SrPb3F8 in I4/mmm; HSE06; calculated least direct gap 6.22 eV; calculated band gap with spin-orbit coupling 5.56 eV; calculated least direct gap with spin-orbit coupling 5.80 eV
Sr<sub>2</sub>LaIrO<sub>6</sub> in R-3, rhombohedral; HSE06; calculated least direct gap 1.47 eV
CsSm<sub>2</sub>CuSe<sub>4</sub> in Cmcm, orthorhombic; r²SCAN+rVV10 (remark: 4f levels left out); calculated least direct gap 1.11 eV
InNbF<sub>6</sub> in R-3m, rhombohedral; r2SCAN; calculated least direct gap 4.05 eV
Li<sub>2</sub>CaZrS<sub>4</sub> in P2/m, monoclinic; HSE06; calculated least direct gap 1.87 eV; calculated band gap with spin-orbit coupling 1.84 eV
C<sub>14</sub>H<sub>18</sub>O<sub>2</sub> in P-1, triclinic; HSE06; calculated least direct gap 3.95 eV; calculated band gap with spin-orbit coupling 3.95 eV
Ba<sub>2</sub>DyUO<sub>6</sub> in I4/m, tetragonal; HSE06 (remark: 4f levels left out); calculated least direct gap 4.01 eV
RbTlMgCl<sub>6</sub> in P312, trigonal; HSE06; calculated least direct gap 3.71 eV; calculated band gap with spin-orbit coupling 3.70 eV; calculated least direct gap with spin-orbit coupling 3.70 eV
MgIn<sub>2</sub>Po<sub>4</sub> in I-42m, tetragonal; HSE06; calculated least direct gap 0.50 eV; calculated band gap with spin-orbit coupling 0.00 eV
TlV4O10 in P-1; HSE06; calculated least direct gap 1.78 eV; calculated band gap with spin-orbit coupling 1.69 eV
K<sub>4</sub>CdCl<sub>6</sub> in R-3c, rhombohedral; HSE06; calculated least direct gap 5.66 eV; calculated band gap with spin-orbit coupling 5.52 eV
BaCu<sub>2</sub>ZrSe<sub>4</sub> in I222, orthorhombic; HSE06; calculated least direct gap 2.02 eV; calculated band gap with spin-orbit coupling 1.79 eV
ordered Cs<sub>0.8</sub>Rb<sub>0.2</sub>Cl in I4/mmm, tetragonal; r²SCAN+rVV10; calculated least direct gap 5.43 eV
pyrochlore Ho<sub>2</sub>Ru<sub>2</sub>O<sub>7</sub>; r2SCAN (remark: 4f levels left out); calculated least direct gap 0.34 eV
Li2Ba2UO6 in R-3m; HSE06; calculated least direct gap 4.20 eV; calculated band gap with spin-orbit coupling 3.82 eV; calculated least direct gap with spin-orbit coupling 3.82 eV
NdBi(PO<sub>4</sub>)<sub>2</sub> in I-4m2, tetragonal; HSE06 (remark: 4f levels left out); calculated least direct gap 6.17 eV